First-principles data

1. Sn$_2$Au$_2$PdSb$_4$ in R$\bar{3}$m, rhombohedral: a learned potential, on a structure that the potential relaxed and DFT didn't MLIP-relaxed volume (no DFT relaxation) 23.64 Å³/atom, MLFF formation energy E$_{form}$ of the MLFF-optimised structure without DFT re-optimisation -0.169 eV per atom, MLP-predicted formation energy with respect to competing phases for a structure relaxed by the MLP only, without DFT 53 meV atom⁻¹
2. K$_2$MgMo$_2$O$_8$·2H$_2$O in P$\bar{1}$, triclinic: HSE06 calculated minimum direct band gap 5.98 eV
3. MgLiPO$_4$ in Pna2$_1$, orthorhombic: HSE06 calculated E$_{gap}$ 7.23 eV
4. NbTl$_3$O$_4$ in Imm2, orthorhombic: r2SCAN ΔH$_f$ -1.72 eV per atom
5. Cu$_3$K$_2$S$_3$ in P$\bar{6}$2m, hexagonal: r2SCAN+rVV10 ΔH$_f$ -0.71 eV per atom
6. CdZnSe$_4$C$_4$N$_4$ in P2$_1$, monoclinic: r2SCAN ρ$_{calc}$ 2.86 g/cm³, cohesive energy E$_c$ 4.29 eV per atom; vs lab value: CdZnSe4C4N4 (tetragonal, I-4): density = 3.338 g/cm³ (single crystal, X-ray density)
7. K3CuAu2As2 in C2/m: r2SCAN volume 26.4 Å³/atom
8. PdBrCl in P2$_1$/c, monoclinic: an independent-particle absorption spectrum (r2SCAN+rVV10, shifted to HSE06's gap) (remark: by direct transitions alone, 0.05 eV above the indirect gap) photon energy at which the absorption coefficient reaches 1 μm⁻¹ 2.40 eV
9. Hg$_3$B$_2$O$_6$ in R$\bar{3}$c, rhombohedral: PBEsol calculated E$_{gap}$ 2.79 eV
10. Nb12SnGeSb2 in Fm-3: r2SCAN calculated E$_{gap}$ 0.00 eV
11. ZnRbSb$_2$ in P2$_1$/c, monoclinic, temperature: 300: r2SCAN highest principal lattice thermal conductivity (LTC) at 300 K from an r2SCAN phonon BTE calculation 0.42 W/(m K), average lattice thermal conductivity κ$_L$ at 300 K without isotope scattering (Boltzmann transport equation, r2SCAN) 0.28 W/(m K), mean phonon Γ/ω (r2SCAN, 300 K) 5.5 %, wave-like tunneling fraction of the lattice thermal conductivity at 300 K calculated with r2SCAN 33 %, proportion of heat-carrying phonon scattering due to four-phonon interactions in an r2SCAN BTE calculation at 300 K 19 %, phonon mean free path at 50% cumulative lattice thermal conductivity at 300 K (BTE, r2SCAN) 7.8 nm
12. RuTiTe in F$\bar{4}$3m, cubic, element: Te: PBEsol, harmonic lowest zone-centre optic phonon wavenumber calculated with PBEsol (negative when imaginary) 209 cm-1, PBEsol maximum zone-center phonon frequency without the nonanalytic term 236 cm-1, minimum phonon wavenumber over wave vectors that double the unit cell (DFT-PBEsol, negative when imaginary) 101 cm-1, most negative imaginary-mode wavenumber calculated with the PBEsol functional (0 if none) 0 cm-1, PBEsol highest phonon frequency ω$_{max}$ 301 cm-1, average phonon wavenumber in GGA-PBEsol 191 cm-1